Computed values

At the DFT (PBEsol) level, Sr2Sn2Se3S (Cm) shows a mixing enthalpy with respect to Cm SrSnS2 and Cm SrSnSe2 of -3.431 meV atom⁻¹.